DFT results

ordered InAs₀.₂₅P₀.₇₅ [No. 215], argon interstitial (Arᵢ), an ordered alloy | DD-RSH-CAM | shortest Ar–In bond length, q = +2 2.78 Å | shortest Ar–In bond length, q = 0 2.79 Å